[r²SCAN] amorphous indium zinc oxide with an atomic In:Zn ratio of 1:5, O atom (bonded to 4 Zn; to 5 Zn without the defect; 3.97 Å from the defect) at interstitial H (charge -1; as a hydroxyl; nearest metals Zn at 2.3 Å, Zn at 2.3 Å, Zn at 2.6 Å, Zn at 2.7 Å and Zn at 2.9 Å) (remark: such values missed their lab check; a learned potential made the glass; it may ionize in a larger cell; metals trap two of the electrons, and in HSE06 such forms are almost never as stable as charge +1): quadrupole coupling C_Q of ¹⁷O = 2.27 MHz, field-gradient asymmetry η = 0.81
[ωB97X-D3(BJ)] transition state of the gas-phase protolysis Ir(EtCp)(cod) + N2H4 → Ir(NH2NH)(cod) + EtCpH, singlet path; EtCpH: 1-ethylcyclopentadiene, cod: 1,5-cyclooctadiene: magnitude of the imaginary frequency = 689 cm-1, total Hirshfeld charge on the first reactant's atoms = 0.05 e
[r²SCAN] amorphous In-Ga-Zn-O (In:Ga:Zn = 1:3:6), O atom (bonded to 1 In, 1 Ga and 1 Zn at 1.86 to 2.15 Å), sample 1, generated by quenching, no defect introduced (remark: such values missed their lab check; a learned potential made the glass): quadrupole coupling C_Q of ¹⁷O = 4.05 MHz, field-gradient asymmetry η = 0.78
[harmonic transition-state theory on r2SCAN+rVV10//rev-vdW-DF2] the reaction CHOH* → CH* + OH* on N/Ti-terminated TiN(100) (remark: the same calculation in rev-vdW-DF2 missed its lab check on barriers): log10 of the forward rate constant in s⁻¹ (200 °C) = 10.4, log10 of the forward rate constant in s⁻¹ (300 °C) = 10.9, log10 of the forward rate constant in s⁻¹ (400 °C) = 11.3, log10 of the backward rate constant in s⁻¹ (300 °C, per site at unit coverages) = 1.8
[RPBE] Pb-alloyed Ta(110), with a top-layer Pb fraction of 0.25 (remark: the added element's arrangement is assumed): work function = 4.02 eV
[r²SCAN] Pt (Fm-3m), cleavage through a sheet of interstitial H in the (111) plane, 3.72 H per nm² or 1 per 4 primitive cells of the plane, neutral cell, cut between atomic planes 2.27 Å apart (remark: a lower, probably false magnetic state was set aside): rigid separation energy (at a rigid opening of 0.25 Å) = 0.295 J/m², rigid separation energy (at a rigid opening of 0.45 Å) = 0.734 J/m², rigid separation energy (at a rigid opening of 0.65 Å) = 1.170 J/m², rigid separation energy (at a rigid opening of 0.9 Å) = 1.628 J/m², rigid separation energy (at a rigid opening of 1.4 Å) = 2.228 J/m², rigid separation energy (at a rigid opening of 2.2 Å) = 2.634 J/m²
[r2SCAN+rVV10] wurtzite AlN with Ca on 16.7% of the cation sites and Ti on 16.7% of the cation sites, (0001) film at +3% biaxial strain, one quasi-random Al32Ca8Ti8N48 cell, single domain: clamped-ion piezoelectric constant e33 = -0.44 C/m², internal-strain part of the piezoelectric constant e33 = 2.65 C/m², clamped-ion elastic constant C33 = 342 GPa
[r2SCAN+rVV10] shorted MIM capacitor with a wurtzite AlN(0001) dielectric and Pd(110) electrodes, 8-cation-layer film, fcc Pd electrodes strained to the film's lattice, monodomain, sharp interfaces (remark: not checked against measurements): out-of-plane zero-field polarization of the structure in the film's middle (counted from the layered hexagonal structure) = 132.6 μC/cm², electric displacement field in the film's middle = 130.6 μC/cm², out-of-plane strain in the film's middle (relative to the bulk at the same in-plane lattice) = -0.2 %, mean out-of-plane polar cation-anion offset in the bulk = 0.59 Å